First-principles data

transition-state theory on rev-vdW-DF2//r2SCAN+rVV10 gives the ligand transfer F* + In(CH3)3 → CH3* + InF(CH3)2, which hands CH3 to a top Si atom (originally bonded to 3 O and 1 F) on amorphous-phase SiO₂, θ(F) = 4.1 nm⁻² (lateral cell area of 1.45 nm²) (remark: r2SCAN+rVV10 missed its lab check on barriers; one patch of a glass that a learned potential made; the surface is metastable, as it has a lower form) a log10 of the gas-surface reaction rate per open site in s⁻¹ at 1 Torr and 150 °C, gas phase as the initial state of -9.8, a log10 of the gas-surface reaction rate per open site in s⁻¹ at 1 Torr and 250 °C, gas phase as the initial state of -8.0, a log10 of the gas-surface reaction rate per open site in s⁻¹ at 1 Torr and 350 °C, gas phase as the initial state of -6.8, a log10 of the rate constant (s⁻¹) from the adsorbed state at 150 °C of -3.9, a log10 of the rate constant (s⁻¹) from the adsorbed state at 250 °C of -1.0 and a log10 of the rate constant (s⁻¹) from the adsorbed state at 350 °C of 0.9. transition-state theory on RPBE//r2SCAN+rVV10 gives the reaction H2O(g) → OH* + H* (dissociative adsorption; OH goes to the Ga atom and H to the P atom) at two bonded surface atoms (bare Ga and bare P) on clean (110) surface of GaP (periodic cell with a 1.25 nm² cross section) (remark: r2SCAN+rVV10 missed its lab check on barriers) a common logarithm of the reaction rate in s⁻¹ per open site under 1 Torr of reactant gas at 400 °C of -4.2, a common logarithm of the reaction rate in s⁻¹ per open site under 1 Torr of reactant gas at 550 °C of -2.9, a common logarithm of the reaction rate in s⁻¹ per open site under 1 Torr of reactant gas at 700 °C of -2.0, a log10 of the rate constant (s⁻¹) for reaction from the adsorbed state at 400 °C of 3.2, a log10 of the rate constant (s⁻¹) for reaction from the adsorbed state at 550 °C of 5.0 and a log10 of the rate constant (s⁻¹) for reaction from the adsorbed state at 700 °C of 6.3. transition-state theory on rev-vdW-DF2//r2SCAN+rVV10 predicts that the etch step (*Si)2(*SiH)Si(NH2) + HCl(g) → (*Si)2SiCl(NH2) + *SiH2 (HCl breaking the Si-Si dimer bond) on Si(100)-(2×1), with one NH2 and one H on each dimer, and every NH2 on the same side of the row (1.18 nm² cell) (remark: r2SCAN+rVV10 missed its lab check on barriers; a higher saddle may lie on the way) has a log10 of the elementary-step rate per free surface site in s⁻¹ from the gas at p = 1 Torr and T = 250 °C of -1.4 and a log10 of the elementary-step rate per free surface site in s⁻¹ from the gas at p = 1 Torr and T = 600 °C of 0.5. transition-state theory on r2SCAN+rVV10 gives the ligand transfer F* + BCl3 → Cl* + BFCl2, which hands Cl to a top Sn atom (originally bonded to 6 F; already with 2 Cl in place of as many F) on (001)-oriented SnF₄ surface (lateral cell area of 1.65 nm²) (remark: this method missed its lab check on barriers) a log10 of the gas-surface reaction rate per open site in s⁻¹ at 1 Torr and 150 °C, gas phase as the initial state of -4.0, a log10 of the gas-surface reaction rate per open site in s⁻¹ at 1 Torr and 250 °C, gas phase as the initial state of -3.2, a log10 of the gas-surface reaction rate per open site in s⁻¹ at 1 Torr and 350 °C, gas phase as the initial state of -2.6, a log10 of the rate constant (s⁻¹) from the adsorbed state at 150 °C of 3.6, a log10 of the rate constant (s⁻¹) from the adsorbed state at 250 °C of 5.0 and a log10 of the rate constant (s⁻¹) from the adsorbed state at 350 °C of 5.9. transition-state theory on r2SCAN+rVV10 gives the etch step (*Ge)3GeBr + H2O(g) → (*Ge)3Ge(OH) + HBr(g) (H2O replacing Br) on Ge(111) covered by 1 ML Br (one per top Ge atom) (lateral cell area of 1.25 nm²) (remark: this method missed its lab check on barriers) a log10 of the gas-surface reaction rate per open site in s⁻¹ at 1 Torr and 25 °C, gas phase as the initial state of -17.3, a log10 of the gas-surface reaction rate per open site in s⁻¹ at 1 Torr and 250 °C, gas phase as the initial state of -9.4, a log10 of the gas-surface reaction rate per open site in s⁻¹ at 1 Torr and 600 °C, gas phase as the initial state of -5.1 and a log10 of the rate constant (s⁻¹) from the adsorbed state at 25 °C of -10.7. transition-state theory on RPBE//r2SCAN+rVV10 gives the reaction Ga-N-H* + AlMe3 → Ga-N-AlMe2* + CH4 (next cycle's ligand exchange; following N-H* + GaMe3 → N-GaMe2* + CH4 and then N-GaMe2* + NH3 → N-GaMe(NH2)* + CH4 and then N-GaMe(NH2)* + NH3 → N-Ga(NH2)2* + CH4; the grafted Ga is bonded to one N and one NH2 of the surface) on β-Si3N4(0001) with 6.0 NH2 and 6.0 NH per nm² (1.50 nm² cell) (remark: r2SCAN+rVV10 missed its lab check on barriers) a common logarithm of the reaction rate in s⁻¹ per open site under 1 Torr of reactant gas at 400 °C of -3.8, a log10 of the rate constant (s⁻¹) for reaction from the adsorbed state at 100 °C of -3.9, a log10 of the rate constant (s⁻¹) for reaction from the adsorbed state at 200 °C of -0.1, a log10 of the rate constant (s⁻¹) for reaction from the adsorbed state at 300 °C of 2.3 and a log10 of the rate constant (s⁻¹) for reaction from the adsorbed state at 400 °C of 4.0. transition-state theory on RPBE//r2SCAN+rVV10 predicts that the reaction Bi(CH3)3(g) → Bi(CH3)2* + CH3* (dissociative adsorption; Bi(CH3)2 goes to the As atom and CH3 to the In atom) at two bonded surface atoms (bare In and bare As) on bare InAs(110) surface (1.57 nm² slab cell) (remark: r2SCAN+rVV10 missed its lab check on barriers; a higher saddle may lie on the way; a lower path may exist) has a common logarithm of the barrier-crossing frequency per free site, in s⁻¹, from the gas at 1 Torr and 400 °C of -10.4, a common logarithm of the barrier-crossing frequency per free site, in s⁻¹, from the gas at 1 Torr and 550 °C of -8.4 and a common logarithm of the barrier-crossing frequency per free site, in s⁻¹, from the gas at 1 Torr and 700 °C of -7.0. transition-state theory on rev-vdW-DF2//r2SCAN+rVV10 predicts that the etch step (*Ge)2SiCl2 + H(g) → (*Ge)SiHCl2 + *Ge• (H• breaking the Si-Ge back bond, from the Si side; once the site has reacted with 1 Cl2) on (100)-oriented Si₀.₅Ge₀.₅ with a 2×1 surface whose dimer atoms each carry one Cl (site with one Si initially coordinated to two Cl (2.03, 2.09 Å) and two Ge (2.37, 2.43 Å), cleavage of its 2.43 Å bond, 1.22 nm² surface cell) (remark: r2SCAN+rVV10 missed its lab check on barriers; a lower path may exist; for an etchant aimed at that atom, though a free one may go elsewhere; includes the strain of a crowded layer; one random arrangement of the alloy; semilocal DFT tends to lower or remove radicals' barriers; the saddle may be that of another motion) has a log10 of the elementary-step rate per free surface site in s⁻¹ from the gas at p = 1 Torr and T = 25 °C of 5.2, a log10 of the elementary-step rate per free surface site in s⁻¹ from the gas at p = 1 Torr and T = 250 °C of 5.2 and a log10 of the elementary-step rate per free surface site in s⁻¹ from the gas at p = 1 Torr and T = 600 °C of 5.2. transition-state theory on ωB97M-V//r2SCAN+rVV10 gives the ligand transfer F* + Zn(CH3)2 → CH3* + ZnF(CH3), which hands CH3 to a top Hf atom (originally bonded to 6 F) on amorphous-phase HfF₄ (lateral cell area of 1.39 nm²) (remark: r2SCAN+rVV10 missed its lab check on barriers; one site of one small amorphous model; the products lie above the transition state) a log10 of the gas-surface reaction rate per open site in s⁻¹ at 1 Torr and 250 °C, gas phase as the initial state of 4.0, a log10 of the gas-surface reaction rate per open site in s⁻¹ at 1 Torr and 350 °C, gas phase as the initial state of 3.5, a log10(k/s⁻¹) from the start of the reaction path at 150 °C of 11.7, a log10(k/s⁻¹) from the start of the reaction path at 250 °C of 11.8 and a log10(k/s⁻¹) from the start of the reaction path at 350 °C of 11.9. transition-state theory on r2SCAN+rVV10 predicts that the reaction OH* + HCOOH → O2CH* + H2O (surface group's replacement) on hydroxylated rutile SnO₂(110) (4.7 terminal OH nm⁻², 4.7 bridging OH nm⁻²) (1.29 nm² slab cell) (remark: not checked against measurements; sensitive to the slab's thickness) has a common logarithm of the barrier-crossing frequency per free site, in s⁻¹, from the gas at 1 Torr and 100 °C of -3.1, a common logarithm of the barrier-crossing frequency per free site, in s⁻¹, from the gas at 1 Torr and 200 °C of -2.4, a common logarithm of the barrier-crossing frequency per free site, in s⁻¹, from the gas at 1 Torr and 300 °C of -1.9, a common logarithm of the barrier-crossing frequency per free site, in s⁻¹, from the gas at 1 Torr and 400 °C of -1.5, a log10 of the rate constant in s⁻¹ from the adsorbed state at 100 °C of -1.5 and a log10 of the rate constant in s⁻¹ from the adsorbed state at 200 °C of 1.4. transition-state theory on rev-vdW-DF2//r2SCAN+rVV10 predicts that the ligand transfer F* + SiHCl3 → Cl* + SiHFCl2, which hands Cl to a top La atom (originally bonded to 9 F) on LaF3(0001) (1.33 nm² cell) (remark: r2SCAN+rVV10 missed its lab check on barriers; a higher saddle may lie on the way; other bonds change too) has a log10 of the gas-surface reaction rate per open site in s⁻¹ at 1 Torr and 150 °C, gas phase as the initial state of 4.1, a log10 of the gas-surface reaction rate per open site in s⁻¹ at 1 Torr and 250 °C, gas phase as the initial state of 3.5, a log10 of the gas-surface reaction rate per open site in s⁻¹ at 1 Torr and 350 °C, gas phase as the initial state of 3.1, a log10 of the rate constant (s⁻¹) from the adsorbed state at 150 °C of 10.7, a log10 of the rate constant (s⁻¹) from the adsorbed state at 250 °C of 11.1 and a log10 of the rate constant (s⁻¹) from the adsorbed state at 350 °C of 11.4. transition-state theory on ωB97M-V//r2SCAN+rVV10 predicts that the ligand transfer F* + PCl3 → Cl* + PFCl2, which hands Cl to a top Zn atom (originally bonded to 4 F and 1 O) on fluorinated wurtzite ZnO (101̄0) surface with an F coverage of 11.9 nm⁻² (lateral cell area of 1.34 nm²) (remark: r2SCAN+rVV10 missed its lab check on barriers; a higher saddle may lie on the way; the barrier may be largely the molecule's release from another site; the surface is metastable, as it has a lower form) has a log10 of the gas-surface reaction rate per open site in s⁻¹ at 1 Torr and 150 °C, gas phase as the initial state of -1.2, a log10 of the gas-surface reaction rate per open site in s⁻¹ at 1 Torr and 250 °C, gas phase as the initial state of -0.9, a log10 of the gas-surface reaction rate per open site in s⁻¹ at 1 Torr and 350 °C, gas phase as the initial state of -0.6, a log10 of the rate constant (s⁻¹) from the adsorbed state at 150 °C of 4.4, a log10 of the rate constant (s⁻¹) from the adsorbed state at 250 °C of 5.8 and a log10 of the rate constant (s⁻¹) from the adsorbed state at 350 °C of 6.8.